First-principles data

We ran HSE06 on r2SCAN geometries on Rh_i in amorphous AlN (charge 0, mean over cells) (remark: not checked against measurements; a learned potential made the glass) and found that its barrier to migrate 10 Å from its lowest site is 3.23 eV.
When W_i in amorphous HfO₂ (charge +5, mean over cells) is calculated with DD-PBE0 on r2SCAN geometries (remark: not checked against measurements; a learned potential made the glass; a saddle is unconfirmed; a lower path may be missing), the barrier to migrate 10 Å from its lowest site is 6.94 eV.
We ran r2SCAN+rVV10 on r2SCAN geometries on an additional Ni atom in organosilicate glass (SiCOH) containing one CH3 group for every three Si (charge 0, mean over cells) (remark: not checked against measurements; the glass is a bond-switching model) and found that its barrier to migrate 10 Å from its lowest site is 1.33 eV.
We ran DFT (r2SCAN) on manganese interstitial in hydrogenated SiCN glass, 39 at.% hydrogen (charge 0, mean over cells) (remark: not checked against measurements; the glass is a bond-switching model; a lower path may be missing) and found that its barrier to migrate 10 Å from its lowest site is 2.75 eV.
When an extra Ag atom in borosilicate glass with four B to 15 Si (charge +1, mean over cells) is calculated with r2SCAN+rVV10 on r2SCAN geometries (remark: not checked against measurements; the glass is a bond-switching model), the barrier to migrate 10 Å from its lowest site is 0.44 eV.
We ran DD-PBE0 on r2SCAN geometries on Sn_i in amorphous LaAlO₃ (charge +2, mean over cells) (remark: not checked against measurements; a learned potential made the glass; a lower path may be missing) and found that its barrier to migrate 10 Å from its lowest site is 3.12 eV.
When an extra Co atom in amorphous SrTiO3 (charge 0, mean over cells) is calculated with HSE06 on r2SCAN geometries (remark: not checked against measurements; a learned potential made the glass; charge or spin leaves the guest in some cells), the barrier to migrate 10 Å from its lowest site is 1.16 eV.
We ran r2SCAN+rVV10 on r2SCAN geometries on an extra Co atom in amorphous SiO2 of low density (charge +1, mean over cells) (remark: not checked against measurements; the glass is a bond-switching model) and found that its barrier to migrate 10 Å from its lowest site is 0.69 eV.
When an extra Co atom in amorphous phosphosilicate with eight Si per P (charge 0, mean over cells) is calculated with HSE06 on r2SCAN geometries (remark: not checked against measurements; the glass is a bond-switching model; a lower path may be missing), the barrier to migrate 10 Å from its lowest site is 2.55 eV.
When W_i in amorphous GeS₂ (charge 0, mean over cells) is calculated with PBEsol on r2SCAN geometries (remark: not checked against measurements; a learned potential made the glass; a saddle is unconfirmed; the guest binds to a flaw of the glass in some cells; a lower path may be missing), the barrier to migrate 10 Å from its lowest site is 4.32 eV.
We ran r2SCAN+rVV10 on r2SCAN geometries on an extra Rh atom in amorphous silicon oxycarbide with 9% C and no H (charge 0, mean over cells) (remark: not checked against measurements; the glass is a bond-switching model) and found that its barrier to migrate 10 Å from its lowest site is 2.29 eV.
We ran DFT (r2SCAN) on Zr_i in amorphous InGaZnO₄ (charge +4, mean over cells) (remark: not checked against measurements; a learned potential made the glass; a lower path may be missing) and found that its barrier to migrate 10 Å from its lowest site is 4.03 eV.
When an interstitial Ta in OSG (SiCOH) (a quarter of bridging linkages CH₂) (charge 0, mean over cells) is calculated with DD-PBE0 on r2SCAN geometries (remark: not checked against measurements; the glass is a bond-switching model; a lower path may be missing), the barrier to migrate 10 Å from its lowest site is 3.68 eV.
When an extra Mn atom in amorphous HfSiO4 (charge 0, mean over cells) is calculated with DD-PBE0 on r2SCAN geometries (remark: not checked against measurements; a learned potential made the glass; a lower path may be missing), the barrier to migrate 10 Å from its lowest site is 2.19 eV.
When interstitial Sc in organosilicate glass (SiCOH) with a CH3/Si ratio of 2/3 (charge +1, mean over cells) is calculated with HSE06 on r2SCAN geometries (remark: not checked against measurements; the glass is a bond-switching model; charge or spin leaves the guest in some cells; an electronic state is unsure; a saddle is unconfirmed; a lower path may be missing), the barrier to migrate 10 Å from its lowest site is 4.17 eV.
When Co_i in amorphous TiSi₂O₆ (charge 0, mean over cells) is calculated with DFT (r2SCAN) (remark: not checked against measurements; a learned potential made the glass; charge or spin leaves the guest in some cells), the barrier to migrate 10 Å from its lowest site is 0.97 eV.